Calculated properties

InN₃Sc₂ [C2/m] (uniaxial strain ε = -0.75% along [001]) was studied in DFT-PBEsol, where its V/N equals 12 Å³ per atom.

xenotime yttrium phosphate was studied in DFT-PBEsol, where its density ρ equals 4.292 g cm⁻³, its mean nearest-neighbour distance equals 1.673 Å, its lattice parameter a equals 6.883 Å, its lattice parameter c equals 6.006 Å and its mean distance between the yttrium site and the 8 closest atoms equals 2.332 Å. Experimentally, it has a density of 4.307 g/cm³ (xenotime (zircon type), 299 K, X-ray density, X-ray diffraction) and a = 6.89, c = 6.04 Å (xenotime, natural mineral).

Within rVV10, boron nitride [P6̄m2] (at a pressure of 8 GPa) is found to have a lattice parameter a of 2.500 Å, a lattice parameter c of 5.907 Å, a density ρ of 2.579 g cm⁻³, a mean nearest-neighbour distance of 1.443 Å, a min. B–1NN distance of 1.443 Å and a maximum first-shell bond length around boron of 1.443 Å. Experimentally, BN (phase not stated) at ambient pressure has a density of 2.3 g/cm³ (ceramic, 298 K). Experimentally, BN (α, hexagonal, P-6m2) at ambient pressure has a = 2.504, c = 6.661 Å.

Cd₂MgSe₄Zn [R3m] was studied in SevenNet-0 (machine-learned potential), where its heat of formation equals -0.8 eV atom⁻¹.

Within DFT (LDA), O₂Sc₂Se [I4/mmm] is found to have an electron effective mass m* of 3.34 m_e.

Cd₅S₃Se₂ [R3m] ((112̄0) plane strained biaxially by -1.5%) was studied in DFT-PBEsol, where its harmonic mean of the directional hole effective masses equals 0.228 m_e, its E_strained − E_unstrained equals 2.725 meV per atom and its mean in-plane normal stress in the tension-positive convention equals -1.089 GPa.

N₃Sc₂Y [C2/m] was studied in DFT-PBE, where its heat of formation equals -1.8 eV atom⁻¹.

Within DFT-PBE, Bi₂FeO₆Sc [R3] is found to have a V/N of 14 Å³ per atom.

Within PW91, CdCoO₃ [Pm3̄m] (remark: doubtful) is found to have a magnetic moment per atom of 0.5 μB per atom.

Within DFT-r2SCAN, Ga₄S₃Se [Pm] is found to have a softest optical mode frequency at q = 0 (negative if unstable) of 63.12 cm-1.

Within DFT-PBE, Co₂GeNiSi [P6̄m2] ((0001) plane strained biaxially by -3%) is found to have a lattice parameter a of 3.676 Å, a lattice parameter c of 5.089 Å, a density ρ of 7.731 g cm⁻³, a mean nearest-neighbour distance of 2.327 Å, a min. Ge–1NN distance of 2.463 Å and a maximum first-shell bond length around germanium of 2.545 Å.

Within DFT-PBEsol, InGaS2 [Pmn21] is found to have a density ρ of 4.850 g cm⁻³, a mean nearest-neighbour distance of 2.382 Å, a lattice parameter a of 3.772 Å, a lattice constant b of 4.442 Å, a lattice parameter c of 10.16 Å and a mean distance between the sulfur site and the 3 closest atoms of 2.451 Å.